According to DFT (PBEsol), a (100) slab of tetragonal barium chromium sulfide (BaCrS<sub>2</sub>) in P4/nmm (t<sub>film</sub> = 6.8 Å) has a net spin moment of 1.00 μB per atom.

At the DFT (PBEsol) level, a neutral native Sc interstitial in cubic Sc<sub>4</sub>Sn<sub>3</sub> intermetallic in I-43d (28-atom host supercell, Sn-rich regime) shows a defect formation energy of 3.68 eV.

At the vdW-DF-C09 level, a neutral F vacancy defect (site 3 of 3) in a sheet of tin hafnium fluoride (Sn<sub>2</sub>HfF<sub>8</sub>) (supercell size: 33 atoms) shows a total spin magnetic moment of the cell of 1 μ_B and a largest local spin magnetic moment μ<sub>spin</sub> of 0.607 μ_B.

According to TM, In-site Tl (site 1 of 2) in rhombohedral indium tin antimonide (InSnSb) in R3m (site fraction 1/8) (remark: doubtful: it includes the strain energy of another functional's geometry) has a substitution energy of 0.09 eV.

According to DFT-LDA, orthorhombic CsH<sub>2</sub>I(100) in Pmmn (t<sub>film</sub> = 10.8 Å) has an ionization potential of 5.40 eV.

At the DFT (PBEsol) level, a (101) slab of tetragonal Ag<sub>3</sub>Cu<sub>7</sub> intermetallic in P4/mmm (t<sub>film</sub> = 11.2 Å) (remark: doubtful) shows an average DOS within approximately ±0.2 eV of the Fermi level of 0.283 states/eV per atom.

According to r2SCAN meta-GGA, a (10-11) slab of rhombohedral La<sub>4</sub>ZnAl<sub>2</sub> intermetallic in R-3m (t<sub>film</sub> = 8.9 Å) has a calculated band gap of 0.00 eV.

At the HISS level, a (100) slab of monoclinic vanadium aluminum oxide (VAlO<sub>3</sub>) in P2<sub>1</sub>/m (t<sub>film</sub> = 4.9 Å) (remark: not the ground state) shows an electron affinity of 3.54 eV.

At the DFT (PBEsol) level, the (010) surface of Au2Ag6Sb in Immm (8.7 Å film) shows a work function Φ of 4.27 eV.

According to r²SCAN+D3(BJ), a (001) slab of monoclinic barium titanium sulfide (BaTiS<sub>4</sub>) in C2/c (t<sub>film</sub> = 11.1 Å) has an ionization potential of 5.42 eV.

Experiment gives undoped ZnP2 (black modification (type 2), P21/c) a band gap of 1.6 eV (single crystal, 2 K, from D exciton series, E perpendicular to c). According to HSE06 hybrid DFT, Zn-site B (site 1 of 2) in monoclinic zinc diphosphide (site fraction 1/8) (remark: doubtful: the moment doesn't fit the electron count, so bands are partly filled on this k-mesh) has a calculated max. energy gap near E<sub>F</sub> of 0.681 eV, a calculated energy gap between occupied and unoccupied states of 0.000 eV, a total spin magnetic moment of the cell of 0.750 μ_B and a largest local spin magnetic moment μ<sub>spin</sub> of 0.055 μ_B.

At the DFT-LDA level, a neutral Si vacancy (site 3 of 5) in Sn5Ge2Si5 in P3m1 (36-atom cell, from the pure elements) (remark: doubtful: it includes the strain energy of another functional's geometry) shows a defect formation energy of 1.60 eV.

According to r2SCAN meta-GGA, the (001) surface of Pt2Pd5 in C2/m (18.2 Å film) has a calculated band gap of 0.00 eV.

At the r²SCAN+rVV10 level, Mg6Si2N in Fm-3m shows an average DOS within approximately ±0.4 eV of the Fermi level of 0.342 states/eV per atom.

At the DFT (PBEsol) level, the (10-11) surface of V6Fe7 in R-3m (11.8 Å film) (remark: doubtful) shows a work function Φ of 4.28 eV.

According to HSE06 hybrid DFT, O-site N (site 4 of 4) in monoclinic yttrium scandium tantalum oxide (YScTa<sub>2</sub>O<sub>8</sub>) in C2 (site fraction 1/16) (remark: doubtful) has a calculated max. energy gap near E<sub>F</sub> of 2.356 eV.

According to rSCAN, monoclinic SrPtAlGaSi in C2 has an average DOS within approximately ±0.4 eV of the Fermi level of 0.351 states/eV per atom.

According to MS0, monoclinic BiSb<sub>3</sub>Te<sub>3</sub>S<sub>3</sub> in Pm (remark: doubtful: it includes the strain energy of another functional's geometry) has a mixing energy relative to BiSb<sub>3</sub>S<sub>6</sub> and BiSb<sub>3</sub>Te<sub>6</sub> in the P21/m structure of 29.56 meV atom⁻¹.

At the HSE06 hybrid DFT level, hexagonal YAgSn intermetallic in P6<sub>3</sub>mc (remark: doubtful: it includes the strain energy of another functional's geometry) shows a formation energy per atom of -0.70 eV atom⁻¹.

At the HSE06 hybrid DFT level, the (11-20) surface of CaAu2Al in R-3m (6.7 Å film) (remark: doubtful: it includes the strain energy of another functional's geometry) shows a surface energy per unit area of 0.90 J/m2.

According to DFT (PBEsol), Zn-site Au in tetragonal Pt<sub>9</sub>CuZn<sub>2</sub> intermetallic in P4/mmm (25% Au substitution) has an average DOS within approximately ±0.4 eV of the Fermi level of 0.828 states/eV per atom.

According to PET-OMat-S (machine-learned potential), a (010) slab of orthorhombic hafnium tungsten titanium oxide (Hf<sub>2</sub>WTiO<sub>8</sub>) in Cmm2 (t<sub>film</sub> = 10.1 Å) has a surface energy per unit area of 0.79 J/m2.

At the r2SCAN meta-GGA level, the (110) surface of YSc2InN4 in Imma (9.2 Å film) shows a surface energy per unit area of 1.12 J/m2.

At the PET-OMat-S (machine-learned potential) level, a neutral Co vacancy defect (next to 5 Ge and 8 Ni) in monoclinic ordered CoNi<sub>3</sub>Si<sub>0.5</sub>Ge<sub>1.5</sub> in Pm (24-atom supercell, elemental reference states) shows a defect formation energy of 0.35 eV.

At the r²SCAN+rVV10 level, rhombohedral hafnium vanadium selenide (Hf<sub>2</sub>VSe<sub>6</sub>) in R-3 (remark: doubtful: the cells may be in different spin or electronic states, so their differences needn't come from the stated change) shows an average DOS within approximately ±0.4 eV of the Fermi level of 0.370 states/eV per atom, a spin polarisation of the electronic states near the Fermi level of 69.07 % and a largest local spin magnetic moment μ<sub>spin</sub> of 1.475 μ_B.

According to r2SCAN meta-GGA, a thin (10-10)-oriented layer of Sr<sub>2</sub>NiCu intermetallic (≈7-Å-thick layer with the outermost Cu substituted by Ag, indices in the ordered crystal's lattice basis) has a work function Φ of 2.82 eV.

At the r²SCAN+rVV10 level, tetragonal Zr<sub>2</sub>NbPt<sub>9</sub> intermetallic in P4/mmm (remark: doubtful: the average over energy may be far from the value at the Fermi level itself, and can even change the other way) shows an average DOS within approximately ±0.4 eV of the Fermi level of 0.630 states/eV per atom.

At the HSE06 hybrid DFT level, Zn substituting for Na (site 1 of 2) in Na2Te2O7 in Imma (1 in 8) (remark: doubtful: it includes the strain energy of another functional's geometry) shows a substitution energy of 1.68 eV.

According to BEEF-vdW, Pd-site In in orthorhombic Ba<sub>3</sub>Sr<sub>2</sub>Pd intermetallic in Immm (25% In substitution) has an average DOS within approximately ±0.4 eV of the Fermi level of 1.239 states/eV per atom.

According to r²SCAN+D3(BJ)-ATM, Se-site Bi (site 2 of 3) in trigonal WMo<sub>2</sub>S<sub>3</sub>Se<sub>3</sub> in P3m1 (site fraction 1/12) (remark: doubtful: the moment doesn't fit the electron count, so bands are partly filled on this k-mesh) has a total spin magnetic moment of the cell of 0.755 μ_B and a largest local spin magnetic moment μ<sub>spin</sub> of 0.110 μ_B.

At the DFT (PBEsol) level, a (100) slab of tetragonal Sc<sub>2</sub>Zn intermetallic in I4/mmm (t<sub>film</sub> = 4.9 Å) shows a calculated band gap of 0.00 eV.

At the HSE06 hybrid DFT level, the (010) surface of NaAuSe2 in P21/c (16.7 Å film) shows an ionization potential of 5.56 eV.